Calculated properties

Calculations on interstitial O in amorphous InGaZnO4 of low density (5.24 g/cm³) (at a site where it rests at charge 0 as a peroxide ion, with O bonded to Zn at 2.11 Å, In at 2.21 Å, and O bonded to Ga at 1.90 Å, In at 2.25 Å) with HISS (remark: a learned potential made the glass; not checked against measurements, and a related check on crystals missed; a single hole may be bound too weakly; one site in one model) yield an effective correlation energy U of -0.51 eV.
With r2SCAN meta-GGA, we obtain for an O atom (bonded to 2 In and 1 Zn; 3.28 Å from the defect) at an O vacancy (charge +2; the missing O was bonded to 1 In, 1 Ga and 2 Zn; nearest metals Zn at 2.0 Å, Ga at 2.1 Å, In at 2.3 Å, Zn at 2.8 Å and Zn at 3.0 Å) in amorphous indium gallium zinc oxide with an atomic ratio of In:Ga:Zn = 5:1:6 (remark: not checked against measurements; a learned potential made the glass; without the cell's charged background, about 0.2 eV higher per unit of positive charge; with the core hole its sign may differ) an initial-state O 1s binding-energy shift (relative to its element's mean in the defect-free film) of -0.10 eV and an initial-state O 1s binding-energy shift (relative to the same atom without the defect) of 0.07 eV.
With HISS, we obtain for near-interface regular oxygen atom, a-HfO2 on a-InGaZnO4 (1.8 Å into the amorphous HfO2 from interface 2, total charge +1, reaction: O-H → H on another O, sought towards the channel's middle) (remark: one path at one site in one model; the products have a lower arrangement; not checked against measurements) a reverse barrier of 0.16 eV and a reaction energy (final less initial state) of 0.73 eV.
With r2SCAN meta-GGA, we obtain for silicon (#227) ((100) biaxial tension, equal in-plane strains, zero out-of-plane normal stress) a mean in-plane true stress (at 19.5% biaxial strain) of 16.7 GPa and a mean in-plane true stress (at 20% biaxial strain) of 15.1 GPa.
With rev-vdW-DF2//r2SCAN+rVV10, we obtain for the reaction H(g) + H* → H2(g) (abstraction by a radical) at a surface C atom on H-covered diamond(001)-2×1 (1.01 nm² cell) (remark: not checked against measurements) an adsorption energy before reaction (negative if bound) of -0.10 eV, a reaction energy (from the separated reactants to the separated products) of -0.12 eV, a reaction energy (from the separated reactants to the adsorbed products, before desorption) of -0.19 eV and a desorption energy of the gaseous product of 0.08 eV.
Calculations on an O atom (bonded to 1 Si at 1.61 Å, 1 Zr at 2.07 Å and 1 Hf at 2.46 Å; 0.5 Å from the defect's centre; 0.1 Å into the orthorhombic Hf0.5Zr0.5O2 from the interface) at an O vacancy (charge +2; 0.3 Å into the orthorhombic Hf0.5Zr0.5O2 from the interface) in a stack of orthorhombic Hf0.5Zr0.5O2(100) on amorphous SiO2 with HSE06 ΔSCF (remark: atoms' shifts narrowly missed their lab check; one small model of the interface; the alloy is an ordered stand-in; includes a wider rearrangement of the stack; atoms move off their sites; the defect has rebonded away from its first site; not converged with the cell's size) yield a core-level O 1s binding-energy shift (relative to the same atom without the defect) of 0.91 eV.
With PBEsol + Landauer transport, we obtain for the hcp Ru(0001)/ZrN(001)/hcp Ru(0001) sandwich with 4 atomic layers of rock-salt ZrN (written from the bottom layer up, lattice-matched with 5:3:5 surface cells, strains up to 1.4%, close-packed rows misoriented by 14° at the lower interface and 14° at the upper) (remark: the same calculation in r2SCAN missed its lab check on sharp joins of pure metals; an idealized interface) a specific resistance of 2.82 fΩ m², a mean electron reflection probability of 82.6 % and a Landauer conductance per area of 0.2925 ×10¹⁵ S/m².
Calculations on the aqueous cleavage of the Si-O bond of SiF3-OB(OH)3⁻ (a cluster model of borosilicate glass) by H3PO4 (3 further explicit waters, etchant at 1 mol/L, associative path) with ωB97M-V/SMD//B3LYP-D4 (remark: this method missed its lab check) yield a Gibbs energy of the reactant complex relative to the separated reactants (25 °C) of -1.3 kJ/mol, a Gibbs energy of the first transition state relative to the separated reactants (Si-O forms, 25 °C) of 15.3 kJ/mol, a Gibbs energy of the first intermediate relative to the separated reactants (adduct, 25 °C) of -0.1 kJ/mol, a Gibbs energy of the second transition state relative to the separated reactants (H transfer, 25 °C) of 25.7 kJ/mol, a Gibbs energy of the second intermediate relative to the separated reactants (adduct, 25 °C) of 11.8 kJ/mol and a Gibbs energy of the third transition state relative to the separated reactants (Si-O forms, 25 °C) of 17.9 kJ/mol.
With transition-state theory on ωB97M-V//PBE0-D3(BJ), we obtain for the gas-phase reaction PH2(vinyl) → PH3 + C2H2 (remark: not checked against measurements) a log10 of the high-pressure rate constant in s⁻¹ (200 °C) of -23.0, a log10 of the high-pressure rate constant in s⁻¹ (300 °C) of -16.7 and a log10 of the high-pressure rate constant in s⁻¹ (400 °C) of -12.3.
Calculations on Pd segregated at the Σ9 (114)[1-10] symmetric tilt grain boundary in bcc Mo (substitutional at a Mo site 2.1 Å from the GB plane, one solute per 0.84 nm²) with r2SCAN meta-GGA (remark: this method missed its lab check) yield a segregation energy from a substitutional site in bulk Mo (negative if bound) of -0.69 eV.
Calculations on the first intermediate in the aqueous cleavage of the Si-N bond of Si(NH2)2-NH in the ring Si(NH2)2NH(SiH2NH)2 (a cluster model of silicon nitride) by HF (3 further explicit waters, etchant at 1 mol/L, associative path; at this point: adduct) with B3LYP-D4/C-PCM yield a Si-N distance (bond to the leaving group) of 1.748 Å, a Si-F distance (new bond) of 1.734 Å and an angle between the new bond and the bond to the leaving group of 91 degrees.
Calculations on SiCl on Si-terminated tetragonal MoSi2(112) with 7.3 preadsorbed Si atoms/nm² (A = 1.24 nm²) with optB88-vdW//rev-vdW-DF2 (remark: the same calculation in rev-vdW-DF2 missed its lab check on clean surfaces; the surface itself rearranges; the layer rearranges into a lower form than its reference; the search may have missed a lower arrangement of the layer) yield a formation energy (against SiH4(g), HCl(g) and H2(g)) of -1.03 eV and a change in adsorption energy from the clean surface (positive if weaker) of -0.05 eV.
Calculations on a germanium-for-nitrogen substitution in beta-silicon nitride (charge 0, spin 1/2, on the N site with 3 Si at a mean 1.73 Å, about C3h symmetry, nucleus: Si with 4 N at 1.71 to 1.74 Å, 4.4 Å from the atom with the most spin, mean of 6 alike) with PBEsol on HSE06 geometries (remark: this charge is never the stable one) yield a net spin on the atom (in its Voronoi cell) of 0.002 electrons.
With r2SCAN+rVV10, we obtain for a neutral S atom on C's site in 4H-SiC(000-1):H surface (simulation cell of area 0.98 nm²) (remark: includes a rearrangement of the surface) a mean length of the S atom's bonds to the host (in the third atomic layer) of 2.27 Å.
With DFT (PBEsol), we obtain for antipolar Pbca HfO2 co-doped with 3.12% La and 3.12% Gd on the cation sublattice and charge-compensated by 1.56% vacancies on the O sublattice (zero stress, one Hf30LaGdO63 special quasirandom structure (SQS)) (remark: not checked against measurements; 4f levels left out) a calculated band gap (counting any defect levels) of 3.68 eV.
With r2SCAN+rVV10 with HSE06 band edges, we obtain for an arsenic-for-phosphorus substitution in indium phosphide an only stable charge of 0.00 e.